First-principles data

formula & symmetry & case & theory & remark & result \\
\hline
isolated Mo adatom on Ta(110) with 25% Si in the top layer & - & - & transition-state theory on RPBE with r2SCAN+rVV10's prefactor & not checked against measurements; the added element's arrangement is assumed; the prefactor is assumed, and may be tenfold off & rate constant kex(25 °C) per path for exchange with a surface atom 150 s⁻¹; rate constant kex(100 °C) per path for exchange with a surface atom 20000 s⁻¹; rate constant kex(250 °C) per path for exchange with a surface atom 5.4e+06 s⁻¹; rate constant kex(400 °C) per path for exchange with a surface atom 1.2e+08 s⁻¹ \\
amorphous InZnO_x (In/Zn = 1/3) & - & Zn atom (bonded to 4 O at 1.98 to 2.01 Å), quenched, defect-free, sample ID 4 & r2SCAN with semicore states & such values missed their lab check; a learned potential made the glass & ⁶⁷Zn quadrupolar coupling constant C_Q 27.4 MHz \\
Si(100)-(2×1), with one H on each dimer atom & - & reaction Si-H* + MoO2Cl2 → Si-Cl* + MoHO2Cl, 1.18 nm² cell & HSE06-D3(BJ)//r2SCAN+rVV10 & not checked against measurements & reaction energy from the separated reactants to the adsorbed products -0.20 eV; overall energy change of reaction from isolated reactants to isolated products 0.41 eV; desorption energy E_des of the gas-phase product 0.61 eV \\
subsurface interstitial N under the Si-terminated hexagonal MoSi2(10-11) surface & - & 1.4 N/nm², most stable site at a depth of 2.15–4.3 Å & rev-vdW-DF2 & - & maximum displacement of the host atoms 0.65 angstrom; deformation energy E_def of the host lattice 1.63 eV \\
Pt(CH₂CHCH₂)₂* ⟶ Pt(CH₂CHCH₂)(CH₂CHCH)* + H* at the Si-terminated (011) facet of PtSi (lattice constants b < a < c) & - & - & rev-vdW-DF2 & the barrier may be too low, as DFT didn't follow the whole path & dTS(C-H), breaking bond 1.72 angstrom; ν_imag of the transition state (magnitude, slab frozen) 309 cm⁻¹; net Bader charge on the adsorbate in the activated complex -1.43 e; ΔZPE‡ (forward) -0.15 eV \\
F-43m InP with [Si_P] = 1.2×10²¹ cm⁻³ (6.25% of P sites) & - & ordered neutral dopants, r2SCAN+rVV10 lattice parameters of the pristine host, spin-orbit coupling neglected & LAK on r2SCAN geometries & the same calculation in HSE06 missed its lab check & blue shift of the absorption edge 0.327 eV \\
HfZrO₄ & No. 65 & Ge_Hf defect, Δμi = 0 for all elements, relative to the elemental phases & HSE06 & a hybrid suits this metal reservoir poorly; not checked against measurements & formation energy (EF = Eg/2) 6.69 eV; favoured charge state with the Fermi energy at the middle of the band gap 0.00 e; formation energy at the VBM for charge state +2 5.71 eV; formation energy at the VBM for charge state 0 6.69 eV; formation energy at the VBM for charge state -2 14.50 eV \\
tungstenite (WS₂) & No. 194 & Ce_W defect & G₀W₀@r2SCAN + r2SCAN+rVV10 relaxation energies & less sure for a partly filled d or f shell; not converged with the cell's size; not checked against measurements & (1-/2-) thermodynamic transition level above the valence band edge 0.86 eV \\